compound, case, method, remark, "O 1s binding energy (referenced to the vacuum level of the adsorbate-free surface, calibrated to one measured line) [eV]"
(2×1)-reconstructed Ge(100) surface with each dimer atom capped by one H, "O atom (in HO3Ru; bonded to Ru) of reacted RuO4 (split into GeHO3Ru (with GeH from the slab, on Ge) and O (on Ge)), 0.78 nm⁻² coverage", HSE06 ΔSCF on r²SCAN+rVV10 geometries, "its lab check passed, but had no case like this; other products may be lower; less sure, as electrons probably drifted into a level that the hole pulls down", 535.10